Calculated properties

With rVV10, we obtain for W₇O₆F₃₀ [R3̄, No. 148] a ΔHf of -2.70 eV atom⁻¹. Calculations on Pt4Ni [I4/mmm] with PBEsol yield a ΔHf of -0.04 eV atom⁻¹. With r2SCAN+rVV10, we obtain for SbSe₂ [C2/m, No. 12] (relaxed from C2) (remark: doubtful: it includes the strain energy of another functional's geometry) a ΔHf of -0.24 eV atom⁻¹. With r2SCAN+D3(BJ), we obtain for Cd2Al2O4Se [P-3m1] a ΔHf of -2.03 eV atom⁻¹. Calculations on InBiSb₂S₃Te₃ [Cm, No. 8] (ordered, space group Cm, 67% unlike pairs) with SevenNet-0+D3(BJ) (machine-learned potential) yield a ΔHf of -0.31 eV atom⁻¹. Calculations on Ti₅In₃ [Cmmm, No. 65] with LDA yield a ΔHf of -0.19 eV atom⁻¹. Calculations on Cu2Nb2O7 [C2/m] with PBEsol yield a ΔHf of -1.81 eV atom⁻¹. Calculations on AlB₂N₂Sb [Imm2, No. 44] with RPA@r2SCAN (remark: doubtful: it includes the strain energy of another functional's geometry) yield a ΔHf of -0.36 eV atom⁻¹. With MACE-MPA-0 (machine-learned potential), we obtain for MoWRu₆Ge₈ [R3, No. 146] a ΔHf of -0.24 eV atom⁻¹. With PBEsol, we obtain for K₂PdSe₂ [Cmc2₁, No. 36] a ΔHf of -0.88 eV atom⁻¹. With SOGGA, we obtain for Co₃Ir₄ [I4/mmm, No. 139] (remark: doubtful: it includes the strain energy of another functional's geometry) a ΔHf of 0.05 eV atom⁻¹. With LDA, we obtain for BaSrZn₂Cl₈ [I4̄, No. 82] (remark: doubtful: it includes the strain energy of another functional's geometry) a ΔHf of -2.02 eV atom⁻¹. With PET-OMat-S (machine-learned potential), we obtain for Cr3Si-type V₃Ge a ΔHf of -0.33 eV atom⁻¹. In experiments on it, the formation enthalpy is -141.2 kJ/mol (cubic, 298 K). With PBEsol, we obtain for Ge₄Sn₂SeTe₅ [P3m1, No. 156] a ΔHf of -0.18 eV atom⁻¹. With rev-vdW-DF2, we obtain for GaSeTe [P1] a ΔHf of -0.26 eV atom⁻¹. Calculations on Sc₄BiSe₃ [P2/c, No. 13] with SevenNet-0 (machine-learned potential) yield a ΔHf of -1.42 eV atom⁻¹. Calculations on Fe2Ir2Co2GaSi [P-4m2] with LDA yield a ΔHf of -0.27 eV atom⁻¹. With HSE06, we obtain for Lu₂GaSi₂ [Immm, No. 71] (remark: doubtful: it includes the strain energy of another functional's geometry) a ΔHf of -0.71 eV atom⁻¹. With vdW-DF2, we obtain for RbKNaBi [P6₃mc, No. 186] (remark: doubtful: it includes the strain energy of another functional's geometry) a ΔHf of -0.49 eV atom⁻¹. Calculations on Rh₂Ir₄In₇Sn [Pm, No. 6] with r²SCAN yield a ΔHf of -0.16 eV atom⁻¹. With PBEsol, we obtain for double perovskite Sr₂CrTaO₆ (magnetic ordering: ferromagnetic) a ΔHf of -2.92 eV atom⁻¹. With HSE06, we obtain for Zr₃Ti₃C₂N₄ [Pmm2, No. 25] (remark: doubtful: it includes the strain energy of another functional's geometry) a ΔHf of -1.57 eV atom⁻¹. With PET-OMat-S (machine-learned potential), we obtain for IrNiCuAl [Pmmm, No. 47] a ΔHf of -0.39 eV atom⁻¹. Calculations on Cd₃Hg₅S₄Se₄ [P3m1, No. 156] with PBEsol yield a ΔHf of -0.34 eV atom⁻¹.